Calculated properties

According to r2SCAN meta-GGA, the Cu-S pair (Cu on Ru's site and S on Ru's site) in Ru (space group P63/mmc) (96-site supercell, 4.81 Å apart, on lattice sites 4.27 Å apart, sharing no host neighbours) has a shortest S-Ru interatomic distance of 2.30 Å and an offset Δr(S) from the lattice site of 0.51 Å.